Simulation summary

α-Ga₂O₃ (R-3c) doped with Hf on 3.12% of the Ga sites (1.3×10²¹ cm⁻³), neutral dopants in a periodic supercell, undoped r2SCAN lattice parameters, without SOC
functional: r2SCAN
remark: not checked against measurements
relative band velocity at E_F (doped/undoped, with the dopant-array band-folding correction): 0.98
band-unfolding weight on the Fermi surface: 97 %
Hf-derived fraction of the band at the Fermi level E_F: 1.0 %
wavefunction weight of the undoped band on the replaced atom at k_F: 1.6 %

anatase TiO2 (I41/amd) with Si on 6.25% of the Ti sites (1.8×10²¹ cm⁻³), periodic array of neutral dopants, at the undoped r2SCAN lattice, no spin-orbit coupling
functional: LAK on r2SCAN geometries
remark: not checked against measurements
conduction electron group velocity as a fraction of the undoped band's at the filling level for one electron per dopant atom, corrected for folding by the dopant superlattice: 0.96
unfolded CB spectral weight at E_F assuming 1 e⁻ per dopant: 91 %
proportion of conduction-band wavefunction weight on Si sites at E_F assuming one electron per dopant: 0.0 %
host CB weight on the substitution site before doping (at E_F for one electron per dopant): 6.0 %

heavily magnesium-doped InAlP₂ (P-4m2) with 12.5% indium-site substitution (1.4×10²¹ cm⁻³), periodically doped ordered alloy, neutral impurities, r2SCAN cell parameters from before doping, excluding SOC
functional: LAK on r2SCAN geometries
remark: not checked against measurements
relative band velocity at E_F (doped/undoped, with the dopant-array band-folding correction): 0.91
band-unfolding weight on the Fermi surface: 89 %
Mg-derived fraction of the band at the Fermi level E_F: 1.2 %
wavefunction weight of the undoped band on the replaced atom at k_F: 2.2 %

Te-substituted 2H-MoSe₂ (P63/mmc, 2.08% of Se replaced, N_Te = 6.7×10²⁰ cm⁻³), ordered uncharged dopants in a bulk layered crystal, r2SCAN+rVV10-optimized lattice of the undoped material, spin-orbit effects ignored
functional: HSE06 on r2SCAN+rVV10 geometries
remark: not checked against measurements
conduction electron group velocity as a fraction of the undoped band's at the filling level for one electron per dopant atom, corrected for folding by the dopant superlattice: 1.02
unfolded CB spectral weight at E_F assuming 1 e⁻ per dopant: 99 %
proportion of conduction-band wavefunction weight on Te sites at E_F assuming one electron per dopant: 1.1 %
host CB weight on the substitution site before doping (at E_F for one electron per dopant): 0.5 %

Ga-site-doped GaN (P63mc, [Zr]/([Zr]+[Ga]) = 6.25%, N_Zr = 2.7×10²¹ cm⁻³), neutral dopants in a periodic supercell, undoped r2SCAN lattice parameters, without SOC
functional: TASK on r2SCAN geometries
remark: not checked against measurements; the mass is rough, as the band is strongly mixed; dopant states pin the Fermi level, so the carrier count is an estimate
band velocity relative to the undoped band's (corrected for the array's band folding, conduction band, at the level that 0.5 electrons per dopant would reach): 0.96

P-4m2 GaAlAs₂ with 3.4×10²⁰ Be atoms/cm³ occupying 3.12% of the Al positions, periodically doped ordered alloy, neutral impurities, r2SCAN cell parameters from before doping, excluding SOC
functional: r2SCAN
remark: not checked against measurements
relative band velocity at E_F (doped/undoped, with the dopant-array band-folding correction): 0.99
band-unfolding weight on the Fermi surface: 98 %
Be-derived fraction of the band at the Fermi level E_F: 0.5 %
wavefunction weight of the undoped band on the replaced atom at k_F: 0.2 %

F-43m ZnSe with [Na_Zn] = 1.4×10²¹ cm⁻³ (6.25% of Zn sites), neutral dopants in a periodic supercell, undoped r2SCAN lattice parameters, without SOC
functional: TASK on r2SCAN geometries
remark: not checked against measurements
relative band velocity at E_F (doped/undoped, with the dopant-array band-folding correction): 0.82
band-unfolding weight on the Fermi surface: 78 %
Na-derived fraction of the band at the Fermi level E_F: 0.2 %
wavefunction weight of the undoped band on the replaced atom at k_F: 1.5 %

rutile GeO2 (P42/mnm) with Nb on 4.17% of the Ge sites (1.5×10²¹ cm⁻³), periodic array of neutral dopants, at the undoped r2SCAN lattice, no spin-orbit coupling
functional: TASK on r2SCAN geometries
remark: not checked against measurements
conduction electron group velocity as a fraction of the undoped band's at the filling level for one electron per dopant atom, corrected for folding by the dopant superlattice: 0.88
unfolded CB spectral weight at E_F assuming 1 e⁻ per dopant: 85 %
proportion of conduction-band wavefunction weight on Nb sites at E_F assuming one electron per dopant: 5.0 %
host CB weight on the substitution site before doping (at E_F for one electron per dopant): 2.4 %

cadmium-doped c-BN (F-43m) (Cd on 1.56% of B sites, 1.3×10²¹ Cd atoms per cm³), neutral dopants in a periodic supercell, undoped r2SCAN lattice parameters, without SOC
functional: HSE06 on r2SCAN geometries
remark: not checked against measurements
valence-band velocity renormalisation factor relative to the pristine band, unfolded, at one hole per dopant: 0.89
retained spectral weight of the unfolded valence band at the energy corresponding to one hole per dopant: 72 %
share of the band on Cd in the valence band at the level that one hole per dopant would reach: 2.7 %
undoped valence-band weight on the to-be-substituted atom at E_F for a hole density equal to the dopant density: 0.3 %

F-43m GaP with [S_P] = 1.5×10²¹ cm⁻³ (6.25% of P sites), neutral dopants in a periodic supercell, undoped r2SCAN lattice parameters, without SOC
functional: r2SCAN
remark: not checked against measurements
relative band velocity at E_F (doped/undoped, with the dopant-array band-folding correction): 0.98
band-unfolding weight on the Fermi surface: 88 %
S-derived fraction of the band at the Fermi level E_F: 4.9 %
wavefunction weight of the undoped band on the replaced atom at k_F: 2.5 %

P-substituted 2H-MoS₂ (P63/mmc, 1.56% of S replaced, N_P = 5.8×10²⁰ cm⁻³), ordered uncharged dopants in a bulk layered crystal, r2SCAN+rVV10-optimized lattice of the undoped material, spin-orbit effects ignored
functional: r2SCAN on r2SCAN+rVV10 geometries
remark: not checked against measurements
relative band velocity at E_F (doped/undoped, with the dopant-array band-folding correction): 0.93
band-unfolding weight on the Fermi surface: 80 %
P-derived fraction of the band at the Fermi level E_F: 5.7 %
wavefunction weight of the undoped band on the replaced atom at k_F: 0.5 %

In:CdS in the wurtzite (P6₃mc) structure at [In] = 2.8×10²⁰ cm⁻³, i.e. 1.39% of the Cd sites, periodic dopant array, charge state q = 0, cell fixed to the undoped r2SCAN+rVV10 lattice, no SOC
functional: r2SCAN
remark: not checked against measurements
relative band velocity at E_F (doped/undoped, with the dopant-array band-folding correction): 0.97
band-unfolding weight on the Fermi surface: 92 %
In-derived fraction of the band at the Fermi level E_F: 6.0 %
wavefunction weight of the undoped band on the replaced atom at k_F: 0.7 %

In-site-doped In₂O₃ (Ia-3) with [B]/([B] + [In]) = 3.12% (9.5×10²⁰ cm⁻³), ordered neutral dopants, site CN = 6 (O neighbors), undoped-host lattice (r2SCAN), site sym. 1, w/o SOC
functional: TASK on r2SCAN geometries
remark: not checked against measurements; another form is close in energy, and other methods may prefer it
conduction electron group velocity as a fraction of the undoped band's at the filling level for one electron per dopant atom, corrected for folding by the dopant superlattice: 0.97
unfolded CB spectral weight at E_F assuming 1 e⁻ per dopant: 92 %
proportion of conduction-band wavefunction weight on B sites at E_F assuming one electron per dopant: 0.3 %
host CB weight on the substitution site before doping (at E_F for one electron per dopant): 1.7 %

F-43m ZnTe with [I_Te] = 1.1×10²¹ cm⁻³ (6.25% of Te sites), periodic dopant array, charge state q = 0, cell fixed to the undoped r2SCAN+rVV10 lattice, no SOC
functional: HSE06 on r2SCAN geometries
remark: not checked against measurements
relative band velocity at E_F (doped/undoped, with the dopant-array band-folding correction): 0.97
band-unfolding weight on the Fermi surface: 95 %
I-derived fraction of the band at the Fermi level E_F: 3.9 %
wavefunction weight of the undoped band on the replaced atom at k_F: 2.8 %

InAlP2 (P-4m2) with C on 3.12% of the P sites (6.8×10²⁰ cm⁻³), ordered alloy, periodic array of neutral dopants, at the undoped r2SCAN lattice, no spin-orbit coupling
functional: r2SCAN
remark: not checked against measurements
relative band velocity at E_F (doped/undoped, with the dopant-array band-folding correction): 0.97
band-unfolding weight on the Fermi surface: 98 %
C-derived fraction of the band at the Fermi level E_F: 2.6 %
wavefunction weight of the undoped band on the replaced atom at k_F: 2.4 %

AlAs (F-43m) with Se on 1.56% of the As sites (3.4×10²⁰ cm⁻³), periodic array of neutral dopants, at the undoped r2SCAN lattice, no spin-orbit coupling
functional: TASK on r2SCAN geometries
remark: not checked against measurements
relative band velocity at E_F (doped/undoped, with the dopant-array band-folding correction): 1.01
band-unfolding weight on the Fermi surface: 96 %
Se-derived fraction of the band at the Fermi level E_F: 2.0 %
wavefunction weight of the undoped band on the replaced atom at k_F: 0.7 %

Te-doped AlP (F-43m, 3.8×10²⁰ cm⁻³, 1.56% of P sites substituted), neutral dopants in a periodic supercell, undoped r2SCAN lattice parameters, without SOC
functional: HSE06 on r2SCAN geometries
remark: not checked against measurements
relative band velocity at E_F (doped/undoped, with the dopant-array band-folding correction): 1.02
band-unfolding weight on the Fermi surface: 93 %
Te-derived fraction of the band at the Fermi level E_F: 1.8 %
wavefunction weight of the undoped band on the replaced atom at k_F: 0.7 %

F-43m ZnTe with [P_Te] = 1.1×10²¹ cm⁻³ (6.25% of Te sites), periodic dopant array, charge state q = 0, cell fixed to the undoped r2SCAN+rVV10 lattice, no SOC
functional: TASK on r2SCAN geometries
remark: not checked against measurements
relative band velocity at E_F (doped/undoped, with the dopant-array band-folding correction): 0.97
band-unfolding weight on the Fermi surface: 94 %
P-derived fraction of the band at the Fermi level E_F: 6.5 %
wavefunction weight of the undoped band on the replaced atom at k_F: 5.1 %

rutile GeO₂ (P42/mnm) with a 6.25% Ce fraction on the Ge sublattice (2.2×10²¹ cm⁻³), periodic neutral dopants, r2SCAN lattice of the undoped material, dopant site symmetry mmm, SOC not included
functional: HSE06 on r2SCAN geometries
remark: not checked against measurements; another form is close in energy, and other methods may prefer it
conduction electron group velocity as a fraction of the undoped band's at the filling level for one electron per dopant atom, corrected for folding by the dopant superlattice: 0.99
unfolded CB spectral weight at E_F assuming 1 e⁻ per dopant: 74 %
proportion of conduction-band wavefunction weight on Ce sites at E_F assuming one electron per dopant: 5.4 %
host CB weight on the substitution site before doping (at E_F for one electron per dopant): 3.4 %

BAs (F-43m) with Cd on 3.12% of the B sites (1.1×10²¹ cm⁻³), periodic array of neutral dopants, at the undoped r2SCAN lattice, no spin-orbit coupling
functional: HSE06 on r2SCAN geometries
remark: not checked against measurements; its carriers are neither clearly free nor bound
valence-band velocity renormalisation factor relative to the pristine band, unfolded, at one hole per dopant: 0.90
retained spectral weight of the unfolded valence band at the energy corresponding to one hole per dopant: 54 %
share of the band on Cd in the valence band at the level that one hole per dopant would reach: 10 %
undoped valence-band weight on the to-be-substituted atom at E_F for a hole density equal to the dopant density: 1.4 %

Ge_Ti-doped TiO₂ anatase (I41/amd) at 6.25% Ti-site occupancy (1.8×10^21 cm^-3), neutral dopants in a periodic supercell, undoped r2SCAN lattice parameters, without SOC
functional: LAK on r2SCAN geometries
remark: not checked against measurements
conduction electron group velocity as a fraction of the undoped band's at the filling level for one electron per dopant atom, corrected for folding by the dopant superlattice: 0.98
unfolded CB spectral weight at E_F assuming 1 e⁻ per dopant: 89 %
proportion of conduction-band wavefunction weight on Ge sites at E_F assuming one electron per dopant: 0.0 %
host CB weight on the substitution site before doping (at E_F for one electron per dopant): 6.0 %

F-43m GaP with [Ge_Ga] = 1.5×10²¹ cm⁻³ (6.25% of Ga sites), neutral dopants in a periodic supercell, undoped r2SCAN lattice parameters, without SOC
functional: r2SCAN
remark: not checked against measurements; the mass is rough, as the band is strongly mixed
relative band velocity at E_F (doped/undoped, with the dopant-array band-folding correction): 0.93

Ti-doped Si (Fd-3m, 3.12 at.% substitutional Ti, 1.5×10²¹ cm⁻³), neutral dopants in a periodic supercell, undoped r2SCAN lattice parameters, without SOC
functional: HSE06 on r2SCAN geometries
remark: not checked against measurements
conduction electron group velocity as a fraction of the undoped band's at the filling level for one electron per dopant atom, corrected for folding by the dopant superlattice: 0.69
unfolded CB spectral weight at E_F assuming 1 e⁻ per dopant: 52 %
proportion of conduction-band wavefunction weight on Ti sites at E_F assuming one electron per dopant: 48 %
host CB weight on the substitution site before doping (at E_F for one electron per dopant): 3.1 %

Pb-substituted InGaZnO₄ (R3m, 11.1% of the Zn sublattice, 1.4×10²¹ cm⁻³), host crystal with unmixed Ga and Zn layers at its undoped r2SCAN lattice constants, regularly spaced neutral dopants, without spin-orbit effects
functional: TASK on r2SCAN geometries
remark: not checked against measurements
conduction electron group velocity as a fraction of the undoped band's at the filling level for one electron per dopant atom, corrected for folding by the dopant superlattice: 0.93
unfolded CB spectral weight at E_F assuming 1 e⁻ per dopant: 86 %
proportion of conduction-band wavefunction weight on Pb sites at E_F assuming one electron per dopant: 2.3 %
host CB weight on the substitution site before doping (at E_F for one electron per dopant): 0.8 %

H_O-doped TiO₂ anatase (I41/amd) at 3.12% O-site occupancy (1.8×10^21 cm^-3), neutral dopants in a periodic supercell, undoped r2SCAN lattice parameters, without SOC
functional: LAK on r2SCAN geometries
remark: not checked against measurements
relative band velocity at E_F (doped/undoped, with the dopant-array band-folding correction): 0.86
band-unfolding weight on the Fermi surface: 93 %
H-derived fraction of the band at the Fermi level E_F: 0.0 %
wavefunction weight of the undoped band on the replaced atom at k_F: 0.1 %

α-Ga₂O₃ (R-3c) doped with H on 2.08% of the O sites (1.3×10²¹ cm⁻³), neutral dopants in a periodic supercell, undoped r2SCAN lattice parameters, without SOC
functional: TASK on r2SCAN geometries
remark: not checked against measurements; the mass is rough, as the band is strongly mixed
relative band velocity at E_F (doped/undoped, with the dopant-array band-folding correction): 0.56

Ga-doped InSb (F-43m, 4.5×10²⁰ cm⁻³, 3.12% of In sites substituted), periodic dopant array, charge state q = 0, cell fixed to the undoped r2SCAN+rVV10 lattice, no SOC
functional: r2SCAN
remark: not checked against measurements
conduction electron group velocity as a fraction of the undoped band's at the filling level for one electron per dopant atom, corrected for folding by the dopant superlattice: 1
unfolded CB spectral weight at E_F assuming 1 e⁻ per dopant: 99 %
proportion of conduction-band wavefunction weight on Ga sites at E_F assuming one electron per dopant: 2.7 %
host CB weight on the substitution site before doping (at E_F for one electron per dopant): 1.8 %

P-4m2 InAlP₂ with 6.8×10²⁰ Mg atoms/cm³ occupying 6.25% of the In positions, periodically doped ordered alloy, neutral impurities, r2SCAN cell parameters from before doping, excluding SOC
functional: LAK on r2SCAN geometries
remark: not checked against measurements
relative band velocity at E_F (doped/undoped, with the dopant-array band-folding correction): 0.95
band-unfolding weight on the Fermi surface: 95 %
Mg-derived fraction of the band at the Fermi level E_F: 0.6 %
wavefunction weight of the undoped band on the replaced atom at k_F: 1.1 %

ZnO (P63mc) with Ca on 1.39% of the Zn sites (5.9×10²⁰ cm⁻³), periodic array of neutral dopants, at the undoped r2SCAN lattice, no spin-orbit coupling
functional: r2SCAN
remark: not checked against measurements
conduction electron group velocity as a fraction of the undoped band's at the filling level for one electron per dopant atom, corrected for folding by the dopant superlattice: 1
unfolded CB spectral weight at E_F assuming 1 e⁻ per dopant: 98 %
proportion of conduction-band wavefunction weight on Ca sites at E_F assuming one electron per dopant: 0.2 %
host CB weight on the substitution site before doping (at E_F for one electron per dopant): 0.6 %

MgZnO₂ in space group Pmc2₁ doped to 2.6×10²¹ cm⁻³ with Sb on the Mg sublattice (12.5% of sites), ordered alloy, neutral dopants (periodic supercell), pristine r2SCAN lattice, site symmetry C_s, spin-orbit coupling excluded
functional: HSE06 on r2SCAN geometries
remark: not checked against measurements; the host is distorted throughout the cell; another form is close in energy, and other methods may prefer it
conduction electron group velocity as a fraction of the undoped band's at the filling level for one electron per dopant atom, corrected for folding by the dopant superlattice: 0.57
unfolded CB spectral weight at E_F assuming 1 e⁻ per dopant: 65 %
proportion of conduction-band wavefunction weight on Sb sites at E_F assuming one electron per dopant: 23 %
host CB weight on the substitution site before doping (at E_F for one electron per dopant): 1.1 %

Zn₂SnO₄ (P₄₁₂₂) doped to 1.5×10²¹ cm⁻³ with Mo on the Sn sublattice (12.5% of sites), neutral dopants in a periodic supercell, undoped r2SCAN lattice parameters, without SOC
functional: r2SCAN
remark: not checked against measurements
conduction electron group velocity as a fraction of the undoped band's at the filling level for one electron per dopant atom, corrected for folding by the dopant superlattice: 0.83
unfolded CB spectral weight at E_F assuming 1 e⁻ per dopant: 73 %
proportion of conduction-band wavefunction weight on Mo sites at E_F assuming one electron per dopant: 14 %
host CB weight on the substitution site before doping (at E_F for one electron per dopant): 2.7 %

magnesium-doped c-BN (F-43m) (Mg on 6.25% of B sites, 5.3×10²¹ Mg atoms per cm³), neutral dopants in a periodic supercell, undoped r2SCAN lattice parameters, without SOC
functional: HSE06 on r2SCAN geometries
remark: not checked against measurements; the band is ill-defined at some k-points; the mass is rough, as the band is strongly mixed
relative band velocity at E_F (doped/undoped, with the dopant-array band-folding correction): 0.74